According to rev-vdW-DF2 on r2SCAN+rVV10 geometries, one N2 molecule in amorphous organosilica (SiCOH) with a quarter of its siloxane linkages replaced by Si-CH₂-Si (represented by Si₃₂C₁₆O₄₈H₃₂) (most favorable site in one cell, center to nearest glass atom 3.25 Å before insertion, shortest contact after insertion 2.98 Å for N–H) (remark: not checked against measurements; the glass is a bond-switching model) has an insertion energy (from the gas phase, negative when bound) of -0.27 eV.

According to r2SCAN+rVV10 on rescaled r2SCAN geometries, a fluorine interstitial (Fᵢ) in IrAl (space group Pm3̄m, no. 221) (ground-state configuration, F adjacent to 2 Al and 2 Ir, F₂ gas as the F reservoir) (remark: not checked against measurements; the real crystal is probably full of vacancies, unlike this ideal one) has a solution energy E_sol excluding zero-point energy of 1.92 eV and a dissolution energy with r2SCAN zero-point correction of 1.97 eV.

At the PBE0-D3(BJ) on r2SCAN+rVV10 geometries level, one H2 molecule in a-TiSi₂O₆ (most favorable site in one cell, center to nearest glass atom 3.09 Å before insertion, shortest contact after insertion 2.90 Å for H–O) (remark: not checked against measurements; a learned potential made the glass) shows an insertion energy (from the gas phase, negative when bound) of -0.17 eV.

At the DFT (r2SCAN) level, Cu interstitial in hydrogenated amorphous silicon nitride (a-SiN:H, 20 at.% H) (charge q = -1, E_F − E_VBM = E_g/2, mean of the per-cell minimum-energy sites) (remark: not checked against measurements; the glass is a bond-switching model; the guest binds to a flaw of the glass in some cells) shows a solution energy referenced to bulk Cu of 1.68 eV and a solution energy relative to a free Cu atom of -2.22 eV.

At the r2SCAN+rVV10 on r2SCAN geometries level, Cu interstitial in a-ZrSiO₄ (charge q = +1, E_F − E_VBM = E_g/2, mean of the per-cell minimum-energy sites) (remark: not checked against measurements; a learned potential made the glass) shows a solution energy referenced to bulk Cu of 0.24 eV and a solution energy relative to a free Cu atom of -3.89 eV.

At the r2SCAN on r2SCAN+rVV10 geometries level, one Ar atom in amorphous HfSiO4 (at one cell's lowest site, centred 3.23 Å from the nearest atom of the undisturbed glass, closest contact Ar to O 3.27 Å) (remark: not checked against measurements; a learned potential made the glass) shows an insertion energy (from the gas phase, negative when bound) of -0.12 eV.

According to r2SCAN on r2SCAN+rVV10 geometries, one H2O molecule in amorphous SiBCN with 8% H (modelled as Si28B24N54C8H10) (at one cell's lowest site, centred 1.89 Å from the nearest atom of the undisturbed glass, closest contact O to B 1.59 Å) (remark: not checked against measurements; the glass is a bond-switching model; for the intact gas, which may also react with the glass) has an insertion energy (from the gas phase, negative when bound) of -0.53 eV.

At the HSE06 on r2SCAN geometries level, Al interstitial in a-HfSiO₄ (charge q = +1, E_F − E_VBM = E_g/2, mean of the per-cell minimum-energy sites) (remark: not checked against measurements; a learned potential made the glass) shows a solution energy relative to a free Al atom of -4.10 eV.

At the HSE06 on r2SCAN geometries level, an extra La atom in amorphous Al2SiO5 (charge +1, Fermi level at mid-gap, mean over cells' lowest sites) (remark: not checked against measurements; a learned potential made the glass) shows a solution energy relative to a free La atom of -5.93 eV.

According to rev-vdW-DF2 on r2SCAN+rVV10 geometries, one Ne atom in amorphous Al2O3 (at one cell's lowest site, centred 2.51 Å from the nearest atom of the undisturbed glass, closest contact Ne to O 2.57 Å) (remark: not checked against measurements; a learned potential made the glass) has an insertion energy (from the gas phase, negative when bound) of 0.38 eV.

According to PBEsol on r2SCAN geometries, Rh interstitial in a-TaB₂ (starting positions at the largest voids, after relaxation, mean over sites) (remark: not checked against measurements; a learned potential made the glass) has a solution energy referenced to bulk Rh of -0.36 eV.

At the DFT (r2SCAN) level, In interstitial in a-Al₃O₃N (defect charge 0, energetically preferred site of each cell, arithmetic mean over cells) (remark: not checked against measurements; a learned potential made the glass; charge or spin leaves the guest in some cells) shows a solution energy referenced to bulk In of 3.51 eV and a solution energy relative to a free In atom of 1.11 eV.

At the HSE06 on r2SCAN geometries level, one additional K atom in an amorphous borosilicate network with four B atoms per 15 Si atoms (charge q = +1, E_F − E_VBM = E_g/2, mean of the per-cell minimum-energy sites) (remark: not checked against measurements; the glass is a bond-switching model) shows a solution energy relative to a free K atom of -3.33 eV.

According to DFT (r2SCAN), C at a vacancy trap on the Si sublattice of IrSi (space group Pnma, no. 62) (C uptake from CH₄ with H₂ evolution, at a site bordered by 4 Ir, counting the cost of creating the vacancy by moving one Si to its elemental phase) (remark: not checked against measurements) has a solution energy E_sol excluding zero-point energy of 5.52 eV and a heat of solution with zero-point correction of 4.95 eV.

According to DFT (r2SCAN), tungsten-site cobalt (Co_{W}) in W₂C (space group P3̄1m, no. 162) (rich limits from the elemental reference phases or the onset of spontaneous vacancy formation, neglecting secondary compound phases) (remark: not checked against measurements) has a dissolution energy of Co from bulk Co (W-rich) of 0.75 eV and a dissolution energy of Co from bulk Co (C-rich) of 0.71 eV.

According to DFT (r2SCAN), Ru on Os's site in Os (space group P63/mmc) (remark: not checked against measurements) has a solution energy of Ru relative to bulk Ru of -0.03 eV.

According to rev-vdW-DF2 on r2SCAN+rVV10 geometries, one Ar atom in a-AlN (most favorable site in one cell, center to nearest glass atom 1.99 Å before insertion, shortest contact after insertion 2.60 Å for Ar–N) (remark: not checked against measurements; a learned potential made the glass; bonds of the glass change) has an insertion energy (from the gas phase, negative when bound) of 2.16 eV.

At the PBEsol on rescaled r2SCAN geometries level, a nitrogen interstitial (Nᵢ) in Pd₂Si (space group P6̄2m, no. 189) (lowest-energy site, N coordinated by 2 Si, N from NH₃ with H₂ released) (remark: not checked against measurements) shows a solution energy E_sol excluding zero-point energy of 3.19 eV and a dissolution energy with r2SCAN zero-point correction of 2.75 eV.

According to RPBE on r2SCAN geometries, aluminum-site iron (Fe_{Al}) in TiAl₃ (space group I4/mmm, no. 139) (most stable of the symmetry-inequivalent sites) (remark: not checked against measurements) has a heat of solution of iron (references: bulk Fe and bulk Al) of 1.04 eV.

According to RPBE on r2SCAN geometries, aluminum-site silver (Ag_{Al}) in Al₃Sc (space group Pm3̄m, no. 221) (rich limits from the elemental reference phases or the onset of spontaneous vacancy formation, neglecting secondary compound phases) (remark: not checked against measurements) has a dissolution energy of Ag from bulk Ag (Al-rich) of 0.09 eV and a dissolution energy of Ag from bulk Ag (Sc-rich) of -0.49 eV.

According to DFT (r2SCAN), F at a vacancy trap on the Al sublattice of NbAl₃ (space group I4/mmm, no. 139) (lowest-energy Al site, F coordinated by 1 Al and 2 Nb, vacancy formation energy included, F from HF with H₂ released, Al referenced to the pure element) (remark: not checked against measurements) has a solution energy E_sol excluding zero-point energy of 3.05 eV and a heat of solution with zero-point correction of 2.98 eV.

At the r2SCAN+rVV10 on r2SCAN geometries level, an extra Ca atom in amorphous Si4O5N2 (charge 0, mean over cells' lowest sites) (remark: not checked against measurements; a learned potential made the glass) shows a solution energy referenced to bulk Ca of -2.42 eV and a solution energy relative to a free Ca atom of -4.65 eV.

At the DFT (r2SCAN) level, Rh interstitial in a-WN (starting positions at the largest voids, after relaxation, mean over sites) (remark: not checked against measurements; a learned potential made the glass; the glass settled further at some sites) shows a solution energy referenced to bulk Rh of 0.57 eV.

According to r2SCAN+rVV10 on r2SCAN geometries, a single interstitial Mo atom in a-SiBCN:H with 8% H (defect charge 0, energetically preferred site of each cell, arithmetic mean over cells) (remark: not checked against measurements; the glass is a bond-switching model; the guest binds to a flaw of the glass in some cells; the glass settled further in some cells) has a solution energy referenced to bulk Mo of 0.38 eV and a solution energy relative to a free Mo atom of -5.61 eV.